Calculated properties

The reaction OH* + NH3 → NH2* + H2O (surface group's replacement) on a-InGaZnO4 slab with a surface OH concentration of 6.9 per nm² (1.16 nm² cell) was studied in RPBE//r²SCAN+rVV10 (remark: not checked against measurements; a higher saddle may lie on the way; one patch of a glass that a learned potential made; the barrier may be largely the molecule's release from another site), where its Ea (from the adsorbed state) equals 0.98 eV, its TS energy relative to isolated reactants equals 0.56 eV, its transition-state energy relative to the adsorbed products equals 0.63 eV and its overall ΔE‡ including the desorption step (greatest rise from any state to any that follows it) equals 0.98 eV.